At the HSE06 hybrid DFT level, Mg_Hf–Ta_Hf in o-hafnium oxide (Pca2₁) (charge 0, spin 1/2, about C1 symmetry, nucleus: O with 1 Mg at 2.10 Å and 2 Hf at 2.24 Å, with the most spin) (remark: this charge is never the stable one; the electron may be partly the host's own) shows an a_iso(¹⁷O) of -47.9 MHz, an anisotropic part b of the ¹⁷O hyperfine interaction (A∥ = a_iso + 2b) of -126 MHz, an oxygen-17 quadrupole coupling constant (QCC) of -14.4 MHz, an electric field gradient asymmetry parameter of 0.07, a net spin within the atom's Voronoi cell of 0.850 electrons and a N_s↑ − N_s↓ in the atom's PAW sphere of 0.012 electrons. At the r2SCAN on HSE06 geometries level, Si_Al in theta-alumina (charge 0, spin 1/2, on the Al site with 4 O at a mean 1.77 Å, about C1 symmetry, nucleus: O with 3 Al at 1.77 to 1.85 Å, 3.22 Å from the atom with the most spin) (remark: this charge is never the stable one; in a test radical the isotropic part was over 25% off the all-electron value) shows an a_iso(¹⁷O) of -47.5 MHz and an anisotropic part b of the ¹⁷O hyperfine interaction (A∥ = a_iso + 2b) of -4.11 MHz.